DFT results

In2C3N6 (space group No. 12); MS0; calculated smallest direct gap: 2.025 eV
ordered Sn0.5Ge0.5O (space group No. 7), (010) biaxial strain, ε = +1%; HSE; lowest photon energy hν with α ≥ 10 μm⁻¹: 3.654 eV; spectral reflectance at 589 nm: 18.55 %; real refractive index (589 nm): 2.513; extinction coefficient k at 589 nm: 0.000; real refractive index (193 nm): 1.757; extinction coefficient k at 193 nm: 1.284